{"formula": "Si at an Al site of the [-111] Σ7 (321) symmetric tilt grain boundary in NiAl with the CsCl structure", "case": "energetically preferred site, 0.92 nm² of boundary area per solute atom", "xc": "r2SCAN", "shortest Si-Ni distance from the solute [Å]": 2.29, "shortest Si-Al distance from the solute [Å]": 2.64, "Bader charge of the Si solute [e]": -0.06, "Voronoi volume of the Si solute [Å³]": 10.7}